First-principles data

substitutional S on the Al sublattice at the Σ9 (221)/[1-10] STGB in CsCl-type NiAl, substitutional at the most open Al site, one solute per 0.74 nm² | r²SCAN (remark: not checked against measurements) | bulk-to-segregation-site energy difference for the solute, substitutional in bulk NiAl as reference (negative = exothermic segregation): -1.48 eV